{"compound": "cristobalite-type BAsO4", "space_group": "I-4", "system": "N on O's site", "method": "r2SCAN with HSE06 band edges", "remark": "further charges may be stable", "emission FWHM at room temperature for hole capture in charge state -1 [eV]": 0.80}